Computed values

WO2Br (No. 44) by DFT (r2SCAN) → net magnetic moment 0.00 μB/atom
Ga2ZrCl6 (No. 225) by r2SCAN+D4 → volume 26.2 Å³/atom
Dy2Ni2As (No. 194) by DFT (r2SCAN) (remark: 4f levels left out) → theoretical band gap 0.00 eV
LaB2C4 (No. 65) by PBEsol, quasi-harmonic to first order → mean linear thermal expansion at 300 K by PBEsol 4.1 10⁻⁶/K, mean linear thermal expansion from 300 to 1000 K by PBEsol 5.3 10⁻⁶/K, mean Grüneisen parameter at 300 K by PBEsol 0.82
CaBiO2I (No. 63) by hybrid DFT (HSE06) → theoretical band gap 3.78 eV
Rb6HgS4 (No. 186) by r2SCAN+rVV10 → density 3.83 g/cm³, energy above competing phases -33 meV/atom, cohesive energy 2.79 eV/atom; vs observed: density = 3.8 g/cm³ (hexagonal)
NaLi2S (No. 164) by phonons alone in PBEsol, at 300 K → mean free path of electrons at 300 K 10.3 nm
BeB2C2 (No. 59) by a learned potential, quasi-harmonic to first order, on a structure that the potential relaxed and DFT didn't → mean linear thermal expansion at 300 K by a learned potential 3.2 10⁻⁶/K, mean linear thermal expansion from 300 to 1000 K by a learned potential 5.6 10⁻⁶/K, mean Grüneisen parameter at 300 K by a learned potential 0.70, thermal pressure coefficient at 300 K by a learned potential 1.65 MPa/K, thermal expansion along a at 300 K by a learned potential 7.6 10⁻⁶/K, thermal expansion along b at 300 K by a learned potential 1.0 10⁻⁶/K
LaAgTiO4 (No. 129) by hybrid DFT (HSE06) → theoretical band gap 3.06 eV
NbWO2Br4 (No. 8) by r2SCAN+rVV10 → ratio of the highest to the middle plasma frequency 6.1
Ba2Ga3Al (Cm) by DFT (r2SCAN) → formation energy -0.48 eV/atom
Sc3ZrMo4C8 (P-3m1) by DFT (PBEsol) → formation energy -0.49 eV/atom
AlSnTe (No. 166), temperature: 600, doping: 20 by scattering in proportion to the density of states in r2SCAN with spin-orbit coupling → Seebeck coefficient with 10²⁰ electrons per cm³ at 600 K, with scattering in proportion to the density of states -55 μV/K, Seebeck coefficient with 10²⁰ holes per cm³ at 600 K, with scattering in proportion to the density of states 31 μV/K
HfSe2S (No. 11) by a calculation of effective masses (r2SCAN on HSE06+D3's structure, without spin-orbit coupling) → hole mass in the lightest direction 0.40 mₑ, hole mass in the heaviest direction 8.47 mₑ, holes' distance to the next band at their edge 0.18 eV, electrons' least distance to the next band, among the states near their edge 0.12 eV, holes' least distance to the next band, among the states near their edge 0.03 eV, distance from the electrons' edge to the other spin's 0.00 eV
SmBi(PO4)2 (No. 4) by DFT (r2SCAN) (remark: 4f moments left out) → net magnetic moment 0.00 μB/atom
Li7Ba2Au (No. 160) by DFT (r2SCAN) → lowest optical vibration at Γ 21 cm⁻¹, highest vibration at Γ, without the longitudinal shift 353 cm⁻¹, frequency of Ba in step with its own copies 46 cm⁻¹
LiPt2Al4 (No. 166) by r2SCAN, from the optical spectrum → plasma energy of the free electrons 7.59 eV
Nb2Sb3S4F (No. 187) by vdW-DF-cx → density 5.64 g/cm³, energy above competing phases 85 meV/atom, states at Fermi level 0.20 per eV per atom
GeMoO4 (No. 88) by DFT (r2SCAN) → hole mass in the heaviest direction 4.46 mₑ, holes' distance to the next band at their edge 0.54 eV, electrons' least distance to the next band, among the states near their edge 0.49 eV, holes' least distance to the next band, among the states near their edge 0.14 eV
spinel SnGe2N4 by DFT (r2SCAN) → static dielectric constant 16.0
Cs4CaF6 (R-3c) by DFT (r2SCAN) → net magnetic moment 0.00 μB/atom
CuAu-ordered GaAlAs2 (No. 115) by r2SCAN+rVV10 → formation energy -0.52 eV/atom
NaTaO3 (R-3) by DFT (r2SCAN) → electronic permittivity 3.50, lowest optical vibration at Γ 117 cm⁻¹, highest vibration at Γ, with the longitudinal shift 807 cm⁻¹, lowest polar vibration 169 cm⁻¹, static birefringence 1.37
KTlTe3 (No. 44) by r2SCAN+rVV10 (remark: without LO-TO splitting) → highest zone-center phonon frequency 144 cm-1